{"compound": "2H-WSe₂", "system": "Cl substituting for Se next to O substituting for Se, 2H polytype, at the measured lattice, charge 0, Cs symmetry, local vibrational mode: the 2nd highest of 4", "method": "HSE06 hybrid DFT", "harmonic mode frequency ω (72-site supercell, Brillouin zone sampled at one point) [1/cm]": 510}
{"compound": "Au on Si's site with added H near the interface of SiO2 on Si0.75Ge0.25(001) strained to Si", "system": "depth in Si₀.₇₅Ge₀.₂₅ = 3.6 Å, relative to interface 1", "method": "HSE06 hybrid DFT", "remark": "one site in one model; this method missed its lab check", "isotropic HFCC (73Ge) of the atom with the largest spin population, charge state -1 [MHz]": -58.2}
{"compound": "wurtzite AlN", "space_group": "P6₃mc", "system": "Os substituting for Al, charge +2, spin 1/2, about Cs symmetry, nucleus: Al with 4 N at 1.87 to 1.95 Å, 3.25 Å from the atom with the most spin, mean of 2 alike", "method": "DD-PBE0 on HSE06 geometries", "²⁷Al CQ [MHz]": 5.53, "spin density integrated over the atom's Voronoi cell [electrons]": 0.006}
{"compound": "alpha-Al2O3", "space_group": "R-3c", "system": "Hf on Al's site, charge -1, no free-carrier scattering, 1e20 defects/cm³, averaged over directions", "method": "HSE06 (partly with r2SCAN force constants) + T-matrix and Boltzmann transport", "remark": "the same calculation in r2SCAN missed its lab check on dopants that give free carriers; the defect's scattering is probably a little low; may not be converged in the phonon mesh", "reduction in lattice thermal conductivity at room temperature [%]": 40, "added lattice thermal resistivity Δ(1/κL) at room temperature [m K/kW]": 18}
{"compound": "4H-SiC", "system": "Al substituting for Si next to O substituting for C, 4H polytype, charge -1, on the Si site with 4 C at 1.88 to 1.89 Å and the C site with 4 Si at 1.88 to 1.90 Å, atom: O with 2 Si at 1.71 to 1.75 Å and 1 Al at 1.91 Å, part of the defect", "method": "r2SCAN meta-GGA", "O Bader charge q (ground state) [e]": -1.74}
{"compound": "Si₄₆N₃₂C₂₆H₂₈ model of a-SiCN:H at 21 at% H", "system": "reaction Si-H + HBr → Si-Br + H2 of one molecule with one Si-H bond, at one 1.49 Å bond picked for a low transition state, with the attacked Si bonded to H at 1.49, N at 1.81, C at 1.94 and C at 2.13 Å, and the leaving H to 1 Si", "method": "r2SCAN+rVV10", "remark": "barely checked against measurements; the glass is a bond-switching model; this glass's gap and easiest reactions may be those of defects; probably about 0.2 eV too low, to judge by coupled cluster on molecules; the highest of 2 saddles", "reaction barrier measured from the free molecule and the empty glass [eV]": 0.03, "ETS − E(lowest state of the molecule beside the bond) [eV]": 0.56}
{"compound": "α-cristobalite SiO₂(101) with a single-silanol density of 4.9 nm⁻²", "system": "band of the Hf-O stretch of O bonded to C and Hf (2 modes per cell) at the reacting site after the step O-H* + Hf(OMe)4 → O-Hf(OMe)3* + MeOH, lateral cell size 1.6 nm²", "method": "r2SCAN+rVV10", "remark": "the product may have lower forms; less sure, as it couples to atoms that were held", "weight of the assigned motion in the band [%]": 76}
{"compound": "amorphous HfOF2", "system": "reaction Hf* + F* + SiH4(g) → HfH* + SiH3F(g) at a top Hf atom (originally bonded to 6 F), 1.39 nm² cell", "method": "RPBE//r2SCAN+rVV10", "remark": "not checked against measurements; one site of one small amorphous model", "ligand-uptake reaction energy [eV]": 0.92}
{"compound": "Ga-Zn-O in the amorphous phase (Ga:Zn at. ratio 5:1)", "system": "O atom (bonded to 3 Ga and 1 Zn; 2.90 Å from the defect) at an O vacancy holding two H (charge +2; as one H on metal and a hydroxyl; the missing O was bonded to 3 Ga; nearest metals Ga at 1.8 Å, Ga at 2.0 Å, Ga at 2.2 Å, Ga at 3.1 Å and Zn at 3.6 Å)", "method": "r2SCAN meta-GGA", "remark": "not checked against measurements; a learned potential made the glass; without the cell's charged background, about 0.2 eV higher per unit of positive charge; with the core hole its sign may differ", "initial-state O 1s core-level binding energy shift relative to the O average in the defect-free film [eV]": 0.47, "initial-state contribution to the O 1s binding energy shift, referenced to the same atom with no defect present [eV]": 0.04}
{"compound": "zb-ZnS(110) with one H₂S per outermost Zn, 1/3 dissociated into SH + H", "system": "Al atom (in C2H6Al; bonded to 2 C, and to 2 S of the surface) of the adsorbed product of the step S-H* + AlMe3 → S-AlMe2* + CH4, 0.82 nm⁻² coverage", "method": "r2SCAN+rVV10", "remark": "the surface is metastable, as it has a lower form; the product may have lower forms", "internuclear distance of the aluminum-carbon bond [Å]": 1.96, "minimum Al–S bond distance to the substrate [Å]": 2.36, "length of the longest bond from aluminum to surface sulfur [Å]": 2.38, "z coordinate relative to the highest non-hydrogen atom of the slab without adsorbate [Å]": 1.3}
{"compound": "amorphous In-Ga-Zn oxide (In:Ga:Zn = 1:4:1)", "system": "O atom (bonded to 1 In and 2 Ga; 3.57 Å from the defect) at interstitial H (charge -1; as a hydroxyl; nearest metals Zn at 2.4 Å, Ga at 2.5 Å, Zn at 2.6 Å, Ga at 2.6 Å and In at 3.1 Å)", "method": "r2SCAN meta-GGA", "remark": "not checked against measurements; a learned potential made the glass; metals trap two of the electrons, and in HSE06 such forms are almost never as stable as charge +1; includes a lasting rearrangement of the glass; without the cell's charged background, about 0.2 eV higher per unit of positive charge; with the core hole its sign may differ", "initial-state O 1s core-level binding energy shift relative to the O average in the defect-free film [eV]": -0.30, "initial-state contribution to the O 1s binding energy shift, referenced to the same atom with no defect present [eV]": 0.01}
{"compound": "wurtzite GaN", "space_group": "P6₃mc", "system": "As substituting for N next to P substituting for N, charge +1, spin 1/2, about C1 symmetry, nucleus: P with 4 Ga at 2.23 to 2.28 Å, part of the defect, 3.0 Å from the atom with the most spin", "method": "HSE06 hybrid DFT", "remark": "the isotropic part lacks core polarization", "³¹P HFC Axx (principal value of smallest magnitude) [MHz]": 67.0, "intermediate-magnitude principal value of the ³¹P hyperfine tensor [MHz]": 70.1, "largest-magnitude principal value of the ³¹P hyperfine tensor [MHz]": 386}
{"compound": "second transition state in the aqueous cleavage of the Si-O bond of Si(C6H5)(OH)2-OSiH3 (a cluster model of a low-k film or a silane's monolayer) by F⁻", "system": "3 further explicit waters, etchant at 1 mol/L, associative path; at this point: Si-O breaks", "method": "B3LYP-D4/C-PCM", "interatomic distance r(Si-O) for the bond to the departing group [Å]": 2.305, "imaginary frequency magnitude [1/cm]": 176}
{"compound": "aq. HO₂⁻ oxidation of GeHF₂-SiH₃ (Ge-Si bond, cluster model for SiGe)", "system": "3 more waters included explicitly, 1 mol dm⁻³ etchant, oxidation proceeds stepwise", "method": "PBE0-D3(BJ)/SMD//B3LYP-D4", "remark": "this method missed its lab check; the change with temperature is unreliable; counts from a minimum that may not be reached; ωB97M-V's barriers for Ge and SiGe are far above those from measured etch rates", "base-10 logarithm of the per-bond Eyring rate in s⁻¹ at 80 °C and an etchant concentration of 1 mol L⁻¹": 4.2}
{"compound": "In-Zn-O in the amorphous phase (In:Zn at. ratio 1:3)", "system": "Zn atom (bonded to 4 O; 3.96 Å from the defect) at interstitial H (charge -1; as a hydroxyl; nearest metals In at 2.5 Å, Zn at 2.5 Å, Zn at 2.6 Å, Zn at 2.6 Å and Zn at 2.7 Å)", "method": "r2SCAN meta-GGA", "remark": "such values missed their lab check; a learned potential made the glass; it may ionize in a larger cell; metals trap two of the electrons, and in HSE06 such forms are almost never as stable as charge +1; includes a lasting rearrangement of the glass", "electric quadrupole interaction constant C_Q(⁶⁷Zn) [MHz]": 30.9, "asymmetry ηQ of the quadrupole coupling tensor": 0.62}
{"compound": "CH2 adsorbed on Si-terminated CoSi2(111) precovered with 5.4 N per nm²", "system": "1.12 nm² cell", "method": "RPBE//rev-vdW-DF2", "remark": "the same calculation in rev-vdW-DF2 missed its lab check on clean surfaces; the surface itself rearranges; the layer rearranges into a lower form than its reference; may include a further rebuilding of the surface; the layer is metastable", "reaction energy of formation from gaseous CH₄ and gaseous H₂ [eV]": 1.20, "change in adsorbate binding energy from the clean surface (positive = weakened, negative = strengthened) [eV]": 0.02}